DFT results

Formula & Case & Method & Shortest Fe-Mo distance from the solute [Å] & Bader charge of the Fe solute [e] & Local magnetic moment of the Fe solute from Hirshfeld analysis [Bohr magnetons] & V$_{Voronoi}$ of the Fe solute [Å³] \\
\hline
iron at the [1$\bar{1}$0] tilt Σ3 (111) symmetric coincidence-site-lattice grain boundary in BCC Mo & energetically preferred site, 0.69 nm² of boundary area per solute atom & r2SCAN & 2.38 & -0.41 & 2.05 & 14.3 \\